Computed values

Within PBEsol, the complex formed by O at an interstitial site and a Zr-site vacancy in Al₃Zr (zirconium trialuminide) (space group Pm3̄m) (remark: not checked against measurements) is found to have a defect formation energy relative to the lowest-energy O site at the Al-rich limit where a native defect becomes spontaneous of 0.00 eV, a defect formation energy relative to the lowest-energy O site at the Zr-rich limit where a native defect becomes spontaneous of 0.99 eV and a formation energy relative to the most stable O site, at the midpoint of the chemical potential range of 0.32 eV.

The complex formed by O at an interstitial site and an Al-site vacancy in Al₂Ti (space group Cmmm) (V_Al on Wyckoff 4j, a < b) was studied in RPBE (remark: not checked against measurements), where its defect formation energy relative to the lowest-energy O site at the Al-rich limit where a native defect becomes spontaneous equals 1.24 eV, its defect formation energy relative to the lowest-energy O site at the Ti-rich limit where a native defect becomes spontaneous equals 0.54 eV and its formation energy relative to the most stable O site, at the midpoint of the chemical potential range equals 0.89 eV.